EuPd2Sb2 [P4/nmm]; r2SCAN meta-GGA; Vzz(Eu): 2.48 ×10²¹ V/m²; EFG asymmetry (Eu): 0.09; magnitude of e²qQ/h at the Eu site: 54.2 MHz; frequency of the uppermost Eu NQR line: 16.2 MHz
VGa12Al6 [R-3]; r2SCAN meta-GGA; Vzz(V): 0.94 ×10²¹ V/m²; EFG asymmetry (V): 0.00; magnitude of e²qQ/h at the V site: 1.19 MHz; frequency of the uppermost V NQR line: 0.254 MHz; Vzz(Al): -3.10 ×10²¹ V/m²; EFG asymmetry (Al): 0.58